formula & symmetry & case & theory & remark & result \\
\hline
wurtzite GaN & P63mc & Si on Ga's site next to a vacancy of Ga, charge -1, spin 1/2, about C1 symmetry & r2SCAN on HSE06 geometries & - & spin population summed over all Ga atoms -0.02 electrons; spin population summed over all N atoms 1.02 electrons; spin population summed over all Si atoms 0.00 electrons \\
Ru(acac)3 adsorbed on Ru(0001) precovered with 0.6 acac per nm² & - & 1.59 nm² cell, acac: acetylacetonate & rev-vdW-DF2 & this method missed its lab check on clean surfaces & adsorption energy E$_{ads}$ (negative = bound) -3.18 eV; ΔΔE_ads vs. clean surface (positive = weaker binding) -0.02 eV \\